Task: estimate the r2SCAN+rVV10 result for a free-standing α-PbO2-type (Pbcn) GeO2(100) slab with 6 cation layers (H2O adsorbed on both surfaces at 1 per 25 Å² each, indexed to lattice parameters 4.3, 5.3 and 4.8 Å) (remark: not checked against measurements).
Answer: layer-resolved ECoN averaged over both slab faces, cation layer 1 from the surface 5.2, layer-resolved ECoN averaged over both slab faces, cation layer 2 from the surface 5.9 and layer-resolved ECoN averaged over both slab faces, cation layer 3 from the surface 6.0

Q: What does r2SCAN+rVV10 give for a free-standing (110) film of 8 cation layers cut from cubic (fluorite, Fm-3m) CeO2 (with 2 HCl taken up on each face per 42 Å² cell) (remark: not checked against measurements; sensitive to the arrangement of H)?
A: The cation layer 1 effective coordination number (layers numbered from the higher-vacuum-level side) is 6.5, the cation layer 2 effective coordination number (layers numbered from the higher-vacuum-level side) is 7.8, the cation layer 3 effective coordination number (layers numbered from the higher-vacuum-level side) is 8.0, the cation layer 4 effective coordination number (layers numbered from the higher-vacuum-level side) is 8.0, the cation layer 5 effective coordination number (layers numbered from the higher-vacuum-level side) is 8.0 and the cation layer 6 effective coordination number (layers numbered from the higher-vacuum-level side) is 8.0.

Q: What does r2SCAN+rVV10 give for a free-standing (0001) film of 6 cation layers cut from wurtzite (P63mc) GaN (2×2 cell, with 2 × (F⁻ added on the positive face and H⁺ added on the negative face) per 35 Å² cell) (remark: not checked against measurements)?
A: The ECoN in cation layer 1 (numbered from the positive face of the polarization) is 3.6, the ECoN in cation layer 2 (numbered from the positive face of the polarization) is 3.8, the ECoN in cation layer 3 (numbered from the positive face of the polarization) is 3.9, the ECoN in cation layer 4 (numbered from the positive face of the polarization) is 3.9, the ECoN in cation layer 5 (numbered from the positive face of the polarization) is 3.9 and the ECoN in cation layer 6 (numbered from the positive face of the polarization) is 3.8.